According to DFT (r2SCAN), Sb$_\text{Te}$ (site 3 of 3) in a sheet of Zr$_{2}$HfSe$_{3}$Te$_{3}$ (1 of 9 replaced) has a substitution energy of 1.59 eV.

At the hybrid DFT (HSE06) level, Co$_\text{Cu}$ in monoclinic CuPtTe$_{4}$ (No. 10) (1 of 8 replaced) shows a substitution energy of -0.44 eV.